Relaxed structures from a DFT study of cyclo[CCH2CH2CHCHCHCH2CH] adsorbed on Ir(100)

They can include metastable forms and reference structures, such as a clean host or a free molecule. Learned potentials proposed many of the starting structures, and made any amorphous part.

A slab (C8H10Ir80), relaxed in rev-vdW-DF2 with the first 48 atoms held:
98
Lattice="10.9144 0 0 0 10.9144 0 0 0 25" pbc="T T F"
Ir 0 0 6
Ir 2.729 0 6
Ir 5.457 0 6
Ir 8.186 0 6
Ir 0 2.729 6
Ir 2.729 2.729 6
Ir 5.457 2.729 6
Ir 8.186 2.729 6
Ir 0 5.457 6
Ir 2.729 5.457 6
Ir 5.457 5.457 6
Ir 8.186 5.457 6
Ir 0 8.186 6
Ir 2.729 8.186 6
Ir 5.457 8.186 6
Ir 8.186 8.186 6
Ir 1.364 1.364 7.929
Ir 4.093 1.364 7.929
Ir 6.822 1.364 7.929
Ir 9.55 1.364 7.929
Ir 1.364 4.093 7.929
Ir 4.093 4.093 7.929
Ir 6.822 4.093 7.929
Ir 9.55 4.093 7.929
Ir 1.364 6.822 7.929
Ir 4.093 6.822 7.929
Ir 6.822 6.822 7.929
Ir 9.55 6.822 7.929
Ir 1.364 9.55 7.929
Ir 4.093 9.55 7.929
Ir 6.822 9.55 7.929
Ir 9.55 9.55 7.929
Ir 0 0 9.859
Ir 2.729 0 9.859
Ir 5.457 0 9.859
Ir 8.186 0 9.859
Ir 0 2.729 9.859
Ir 2.729 2.729 9.859
Ir 5.457 2.729 9.859
Ir 8.186 2.729 9.859
Ir 0 5.457 9.859
Ir 2.729 5.457 9.859
Ir 5.457 5.457 9.859
Ir 8.186 5.457 9.859
Ir 0 8.186 9.859
Ir 2.729 8.186 9.859
Ir 5.457 8.186 9.859
Ir 8.186 8.186 9.859
Ir 1.368 1.358 11.826
Ir 6.815 1.353 11.825
Ir 9.552 1.366 11.811
Ir 1.352 4.091 11.801
Ir 4.092 4.094 11.802
Ir 6.832 4.099 11.802
Ir 9.551 4.093 11.807
Ir 1.359 6.822 11.816
Ir 4.096 6.818 11.819
Ir 6.823 6.827 11.816
Ir 9.547 6.819 11.811
Ir 9.548 9.548 11.811
Ir 1.379 9.556 11.843
Ir 6.806 9.556 11.849
Ir 4.091 1.355 11.851
Ir 4.098 9.564 11.861
Ir 8.216 0.005 13.634
Ir 10.897 0.001 13.637
Ir 8.188 2.733 13.635
Ir 10.912 2.731 13.637
Ir 2.715 2.758 13.625
Ir 5.472 2.765 13.615
Ir 2.719 5.439 13.62
Ir 5.46 5.434 13.631
Ir 8.19 5.456 13.636
Ir 10.91 5.456 13.634
Ir 8.196 8.178 13.64
Ir 10.897 8.18 13.639
Ir 2.714 8.158 13.67
Ir 2.697 10.906 13.737
Ir 5.514 0.04 13.775
Ir 5.442 8.158 13.755
C 4.838 8.251 15.56
C 3.376 8.191 15.684
C 4.215 0.506 15.8
H 4.074 1.594 15.77
C 5.615 0.16 15.936
C 2.935 10.729 15.879
H 6.2 1.076 16.096
H 3.079 7.218 16.121
H 2.163 0.506 16.248
H 7.317 9.889 16.303
H 1.655 9.151 16.515
C 2.738 9.342 16.466
C 6.295 9.96 16.714
H 6.503 7.813 16.806
C 5.68 8.543 16.755
H 3.107 9.338 17.514
H 5.07 8.422 17.667
H 6.406 10.313 17.756

A slab (C8H10Ir80), relaxed in rev-vdW-DF2 with the first 48 atoms held:
98
Lattice="10.9144 0 0 0 10.9144 0 0 0 25" pbc="T T F"
Ir 0 0 6
Ir 2.729 0 6
Ir 5.457 0 6
Ir 8.186 0 6
Ir 0 2.729 6
Ir 2.729 2.729 6
Ir 5.457 2.729 6
Ir 8.186 2.729 6
Ir 0 5.457 6
Ir 2.729 5.457 6
Ir 5.457 5.457 6
Ir 8.186 5.457 6
Ir 0 8.186 6
Ir 2.729 8.186 6
Ir 5.457 8.186 6
Ir 8.186 8.186 6
Ir 1.364 1.364 7.929
Ir 4.093 1.364 7.929
Ir 6.822 1.364 7.929
Ir 9.55 1.364 7.929
Ir 1.364 4.093 7.929
Ir 4.093 4.093 7.929
Ir 6.822 4.093 7.929
Ir 9.55 4.093 7.929
Ir 1.364 6.822 7.929
Ir 4.093 6.822 7.929
Ir 6.822 6.822 7.929
Ir 9.55 6.822 7.929
Ir 1.364 9.55 7.929
Ir 4.093 9.55 7.929
Ir 6.822 9.55 7.929
Ir 9.55 9.55 7.929
Ir 0 0 9.859
Ir 2.729 0 9.859
Ir 5.457 0 9.859
Ir 8.186 0 9.859
Ir 0 2.729 9.859
Ir 2.729 2.729 9.859
Ir 5.457 2.729 9.859
Ir 8.186 2.729 9.859
Ir 0 5.457 9.859
Ir 2.729 5.457 9.859
Ir 5.457 5.457 9.859
Ir 8.186 5.457 9.859
Ir 0 8.186 9.859
Ir 2.729 8.186 9.859
Ir 5.457 8.186 9.859
Ir 8.186 8.186 9.859
Ir 1.366 1.374 11.822
Ir 4.104 1.365 11.824
Ir 6.844 1.351 11.835
Ir 9.556 1.366 11.845
Ir 1.356 4.09 11.814
Ir 4.086 4.108 11.804
Ir 6.831 4.084 11.819
Ir 9.538 4.085 11.819
Ir 1.372 6.822 11.804
Ir 4.092 6.828 11.808
Ir 6.823 6.815 11.808
Ir 9.554 6.81 11.806
Ir 9.552 9.543 11.813
Ir 1.367 9.557 11.817
Ir 4.099 9.555 11.823
Ir 6.826 9.563 11.839
Ir 2.744 0.005 13.64
Ir 2.744 2.74 13.634
Ir 8.185 5.444 13.642
Ir 2.729 5.464 13.634
Ir 5.452 5.478 13.629
Ir 10.911 5.47 13.631
Ir 8.188 8.138 13.622
Ir 0.006 8.169 13.63
Ir 2.735 8.186 13.637
Ir 5.454 8.179 13.641
Ir 5.482 0.025 13.713
Ir 0.031 2.777 13.652
Ir 5.449 2.771 13.657
Ir 8.213 10.822 13.747
Ir 0.063 10.883 13.651
Ir 8.14 2.675 13.846
C 6.533 2.298 15.3
C 9.266 0.688 15.598
C 6.022 0.914 15.601
H 10.313 0.3 15.711
C 9.164 2.177 15.658
H 10.225 2.573 15.668
C 8.255 10.619 15.881
H 5.053 1.047 16.12
H 6.829 4.214 16.234
H 8.662 9.642 16.168
C 6.929 3.148 16.489
C 6.892 10.91 16.459
H 6.366 9.951 16.585
C 8.413 2.835 16.837
H 8.926 3.776 17.087
H 6.268 2.939 17.35
H 6.996 0.432 17.476
H 8.488 2.183 17.724

A slab (C8H10Ir80), relaxed in rev-vdW-DF2 with the first 48 atoms held:
98
Lattice="10.9144 0 0 0 10.9144 0 0 0 25" pbc="T T F"
Ir 0 0 6
Ir 2.729 0 6
Ir 5.457 0 6
Ir 8.186 0 6
Ir 0 2.729 6
Ir 2.729 2.729 6
Ir 5.457 2.729 6
Ir 8.186 2.729 6
Ir 0 5.457 6
Ir 2.729 5.457 6
Ir 5.457 5.457 6
Ir 8.186 5.457 6
Ir 0 8.186 6
Ir 2.729 8.186 6
Ir 5.457 8.186 6
Ir 8.186 8.186 6
Ir 1.364 1.364 7.929
Ir 4.093 1.364 7.929
Ir 6.822 1.364 7.929
Ir 9.55 1.364 7.929
Ir 1.364 4.093 7.929
Ir 4.093 4.093 7.929
Ir 6.822 4.093 7.929
Ir 9.55 4.093 7.929
Ir 1.364 6.822 7.929
Ir 4.093 6.822 7.929
Ir 6.822 6.822 7.929
Ir 9.55 6.822 7.929
Ir 1.364 9.55 7.929
Ir 4.093 9.55 7.929
Ir 6.822 9.55 7.929
Ir 9.55 9.55 7.929
Ir 0 0 9.859
Ir 2.729 0 9.859
Ir 5.457 0 9.859
Ir 8.186 0 9.859
Ir 0 2.729 9.859
Ir 2.729 2.729 9.859
Ir 5.457 2.729 9.859
Ir 8.186 2.729 9.859
Ir 0 5.457 9.859
Ir 2.729 5.457 9.859
Ir 5.457 5.457 9.859
Ir 8.186 5.457 9.859
Ir 0 8.186 9.859
Ir 2.729 8.186 9.859
Ir 5.457 8.186 9.859
Ir 8.186 8.186 9.859
Ir 1.364 1.367 11.806
Ir 4.087 1.377 11.803
Ir 6.827 1.367 11.807
Ir 9.55 1.355 11.811
Ir 1.372 4.093 11.809
Ir 4.099 4.103 11.827
Ir 6.816 4.093 11.81
Ir 9.57 4.082 11.8
Ir 1.362 6.83 11.815
Ir 4.11 6.825 11.848
Ir 9.535 6.848 11.843
Ir 6.817 6.851 11.838
Ir 1.356 9.55 11.813
Ir 4.09 9.548 11.813
Ir 6.833 9.545 11.841
Ir 9.539 9.534 11.832
Ir 2.723 0.004 13.632
Ir 5.435 0.038 13.605
Ir 8.206 0.013 13.623
Ir 0.002 2.725 13.634
Ir 2.728 2.732 13.632
Ir 5.46 2.73 13.635
Ir 8.19 2.729 13.625
Ir 0.024 5.447 13.629
Ir 8.204 5.424 13.605
Ir 2.726 5.459 13.643
Ir 2.71 8.194 13.634
Ir 0.004 10.913 13.637
Ir 5.491 5.487 13.715
Ir 0.009 8.187 13.656
Ir 5.43 8.23 13.696
Ir 8.212 8.109 14.126
C 7.812 6.302 15.346
C 6.379 5.964 15.633
H 6.943 10.172 15.623
C 5.75 8.408 15.82
C 7.066 9.086 15.79
H 9.809 6.081 16.11
H 6.362 4.999 16.173
C 8.403 8.735 16.202
H 4.966 9.096 16.169
H 9.06 9.61 16.258
H 4.534 6.753 16.437
C 5.601 7.02 16.413
C 8.792 6.264 16.497
H 8.539 5.44 17.188
C 8.759 7.635 17.188
H 5.951 7.018 17.469
H 9.743 7.855 17.628
H 8.03 7.642 18.016

A slab (C8H10Ir80), relaxed in rev-vdW-DF2 with the first 48 atoms held:
98
Lattice="10.9144 0 0 0 10.9144 0 0 0 25" pbc="T T F"
Ir 0 0 6
Ir 2.729 0 6
Ir 5.457 0 6
Ir 8.186 0 6
Ir 0 2.729 6
Ir 2.729 2.729 6
Ir 5.457 2.729 6
Ir 8.186 2.729 6
Ir 0 5.457 6
Ir 2.729 5.457 6
Ir 5.457 5.457 6
Ir 8.186 5.457 6
Ir 0 8.186 6
Ir 2.729 8.186 6
Ir 5.457 8.186 6
Ir 8.186 8.186 6
Ir 1.364 1.364 7.929
Ir 4.093 1.364 7.929
Ir 6.822 1.364 7.929
Ir 9.55 1.364 7.929
Ir 1.364 4.093 7.929
Ir 4.093 4.093 7.929
Ir 6.822 4.093 7.929
Ir 9.55 4.093 7.929
Ir 1.364 6.822 7.929
Ir 4.093 6.822 7.929
Ir 6.822 6.822 7.929
Ir 9.55 6.822 7.929
Ir 1.364 9.55 7.929
Ir 4.093 9.55 7.929
Ir 6.822 9.55 7.929
Ir 9.55 9.55 7.929
Ir 0 0 9.859
Ir 2.729 0 9.859
Ir 5.457 0 9.859
Ir 8.186 0 9.859
Ir 0 2.729 9.859
Ir 2.729 2.729 9.859
Ir 5.457 2.729 9.859
Ir 8.186 2.729 9.859
Ir 0 5.457 9.859
Ir 2.729 5.457 9.859
Ir 5.457 5.457 9.859
Ir 8.186 5.457 9.859
Ir 0 8.186 9.859
Ir 2.729 8.186 9.859
Ir 5.457 8.186 9.859
Ir 8.186 8.186 9.859
Ir 1.359 1.362 11.808
Ir 4.095 1.359 11.813
Ir 6.827 1.367 11.808
Ir 9.545 1.367 11.806
Ir 1.367 4.087 11.825
Ir 4.106 4.094 11.82
Ir 6.818 4.103 11.833
Ir 9.545 4.1 11.812
Ir 1.349 6.8 11.825
Ir 4.086 6.829 11.812
Ir 6.823 6.831 11.842
Ir 9.559 6.837 11.833
Ir 6.827 9.541 11.84
Ir 1.357 9.554 11.81
Ir 4.111 9.557 11.807
Ir 9.551 9.551 11.823
Ir 2.738 0.028 13.64
Ir 5.468 0.017 13.638
Ir 8.184 0.007 13.639
Ir 10.9 0.02 13.633
Ir 2.729 2.713 13.63
Ir 5.46 2.718 13.64
Ir 8.185 2.732 13.639
Ir 10.91 2.721 13.633
Ir 10.884 5.423 13.648
Ir 8.195 5.46 13.644
Ir 2.733 8.146 13.645
Ir 2.75 5.423 13.678
Ir 5.438 5.493 13.697
Ir 5.413 8.193 13.704
Ir 8.216 8.191 13.662
Ir 0.022 8.233 13.767
C 1.398 8.018 15.322
C 2.486 8.956 15.585
H 2.176 10.03 15.649
C 3.363 5.524 15.74
H 0.407 6.155 15.726
C 4.686 6.228 15.673
C 4.846 7.718 15.743
H 3.576 4.466 15.951
H 5.484 5.707 16.234
C 1.127 6.85 16.235
H 5.806 7.943 16.237
C 3.783 8.67 16.361
H 4.286 9.646 16.448
C 2.295 5.995 16.742
H 0.561 7.247 17.102
H 1.835 5.09 17.171
H 3.561 8.351 17.398
H 2.8 6.501 17.581

A slab (C8H10Ir80), relaxed in rev-vdW-DF2 with the first 48 atoms held:
98
Lattice="10.9144 0 0 0 10.9144 0 0 0 25" pbc="T T F"
Ir 0 0 6
Ir 2.729 0 6
Ir 5.457 0 6
Ir 8.186 0 6
Ir 0 2.729 6
Ir 2.729 2.729 6
Ir 5.457 2.729 6
Ir 8.186 2.729 6
Ir 0 5.457 6
Ir 2.729 5.457 6
Ir 5.457 5.457 6
Ir 8.186 5.457 6
Ir 0 8.186 6
Ir 2.729 8.186 6
Ir 5.457 8.186 6
Ir 8.186 8.186 6
Ir 1.364 1.364 7.929
Ir 4.093 1.364 7.929
Ir 6.822 1.364 7.929
Ir 9.55 1.364 7.929
Ir 1.364 4.093 7.929
Ir 4.093 4.093 7.929
Ir 6.822 4.093 7.929
Ir 9.55 4.093 7.929
Ir 1.364 6.822 7.929
Ir 4.093 6.822 7.929
Ir 6.822 6.822 7.929
Ir 9.55 6.822 7.929
Ir 1.364 9.55 7.929
Ir 4.093 9.55 7.929
Ir 6.822 9.55 7.929
Ir 9.55 9.55 7.929
Ir 0 0 9.859
Ir 2.729 0 9.859
Ir 5.457 0 9.859
Ir 8.186 0 9.859
Ir 0 2.729 9.859
Ir 2.729 2.729 9.859
Ir 5.457 2.729 9.859
Ir 8.186 2.729 9.859
Ir 0 5.457 9.859
Ir 2.729 5.457 9.859
Ir 5.457 5.457 9.859
Ir 8.186 5.457 9.859
Ir 0 8.186 9.859
Ir 2.729 8.186 9.859
Ir 5.457 8.186 9.859
Ir 8.186 8.186 9.859
Ir 1.352 1.351 11.82
Ir 4.092 1.366 11.81
Ir 6.822 1.356 11.829
Ir 9.541 1.356 11.816
Ir 1.37 4.091 11.797
Ir 4.086 4.094 11.798
Ir 6.819 4.089 11.798
Ir 9.548 4.086 11.803
Ir 1.352 6.831 11.814
Ir 4.094 6.825 11.802
Ir 6.837 6.836 11.825
Ir 9.552 6.819 11.812
Ir 6.833 9.548 11.845
Ir 1.36 9.555 11.82
Ir 4.105 9.56 11.822
Ir 9.543 9.551 11.852
Ir 2.751 0.005 13.639
Ir 2.727 2.738 13.632
Ir 0.008 2.751 13.628
Ir 5.439 2.752 13.625
Ir 8.195 2.756 13.625
Ir 0.005 5.435 13.628
Ir 5.45 5.44 13.626
Ir 8.184 5.432 13.619
Ir 2.732 5.454 13.631
Ir 5.423 8.145 13.633
Ir 2.736 8.183 13.627
Ir 5.44 0.036 13.727
Ir 0.062 0.056 13.692
Ir 0.07 8.13 13.687
Ir 8.155 8.111 13.776
Ir 8.188 0.001 13.864
C 9.476 8.838 15.446
C 9.528 10.326 15.449
C 6.589 10.688 15.381
H 10.667 10.629 15.509
H 10.494 8.328 15.616
H 5.503 8.851 15.669
C 7.568 0.76 15.779
H 7.271 1.818 15.841
C 8.364 8.023 15.9
H 8.673 7.005 16.164
C 6.227 9.497 16.241
C 8.834 0.32 16.502
H 9.469 1.203 16.662
C 7.275 8.539 16.821
H 5.613 9.898 17.072
H 6.715 7.663 17.185
H 8.684 10.75 17.481
H 7.755 8.979 17.712
